First-principles data

At the DD-PBE0 on HSE06 geometries level, Ni on Si's site in 3C-SiC (F-43m) (3C polytype, charge 0, spin 1, about Cs symmetry, nucleus: Ni with 4 C at 1.95 to 1.96 Å, part of the defect and with the most spin) (remark: not checked against measurements) shows a ⁶¹Ni quadrupole coupling constant of 40.9 MHz.
At the DD-PBE0 on HSE06 geometries level, Ni_Sn in rutile SnO2 (charge -1, spin 3/2, about D2h symmetry, nucleus: Ni with 6 O at 2.00 to 2.03 Å, part of the defect and with the most spin) (remark: not checked against measurements; the ground state is unsure) shows a ⁶¹Ni quadrupole coupling constant of -67.1 MHz.
According to r²SCAN on HSE06 geometries, Ni on Si's site in Si2N2O (Cmc21) (charge -2, spin 1, about C1 symmetry, nucleus: Ni with 1 O at 1.88 Å and 3 N at 1.93 to 1.96 Å, part of the defect and with the most spin) (remark: not checked against measurements; the sign means little, as η is near 1) has a ⁶¹Ni quadrupole coupling constant of 26.4 MHz.
At the DD-PBE0 on HSE06 geometries level, Ni_i in α-Al2O3 (charge -1, spin 1/2, about C1 symmetry, nucleus: Ni with 3 O at 1.97 to 2.22 Å and 4 Al at 2.18 to 2.28 Å, part of the defect and with the most spin) (remark: not checked against measurements; this charge is never the stable one) shows a ⁶¹Ni quadrupole coupling constant of 26.0 MHz.